First-principles data

| Formula | Symmetry | Method | Energy spacing of the two uppermost valence bands [eV] |
|---|---|---|---|
| ThOI | R-3m | r2SCAN+rVV10 | 2.98 |
| Br3ClRb4 | #221 | r2SCAN+rVV10 | 0.00 |
| N2SSe2Y4 | #12 | r2SCAN meta-GGA | 0.45 |
| η-O3U | - | r2SCAN meta-GGA | 0.00 |
| C9H13Cl2N3O4PtS | #2 | r2SCAN+rVV10 | 0.04 |
| BiClMgS2 | #12 | r2SCAN meta-GGA | 0.12 |
| NaO8Se2Tl3 | #164 | r2SCAN meta-GGA | 0.00 |
| Bi2CuS5Sc | #36 | r2SCAN meta-GGA | 0.11 |
| FIn | #39 | r2SCAN+rVV10 | 0.14 |
| BaMo4Nd2O16 | #15 | r2SCAN meta-GGA | 0.00 |
| Rb2STe3Y2 | #156 | r2SCAN+rVV10 | 0.00 |
| C12H22O6Zn | #2 | r2SCAN+rVV10 | 0.13 |
| CsKPdH2 | I4mm | r2SCAN meta-GGA | 0.56 |
| NdRb3Te6Tm2 | #12 | r2SCAN+rVV10 | 0.00 |
| GeNa2Se4Zr | #10 | r2SCAN meta-GGA | 0.95 |
| Cl20Cs3MnZr7 | #167 | r2SCAN+rVV10 | 0.00 |
| MgNaO7P2Rb | #36 | r2SCAN meta-GGA | 0.00 |
| BaCuP | #198 | r2SCAN meta-GGA | 0.00 |
| Ge3Li3P7 | #11 | r2SCAN meta-GGA | 0.10 |
| K2CuBr2Cl | Cmcm | r2SCAN+rVV10 | 0.00 |
| FrI5K4 | #71 | r2SCAN+rVV10 | 0.00 |
| BiCa2F | #14 | r2SCAN+rVV10 | 0.06 |
| B9MgN | #166 | r2SCAN meta-GGA | 0.61 |
| CuH3Mg | #40 | r2SCAN meta-GGA | 0.92 |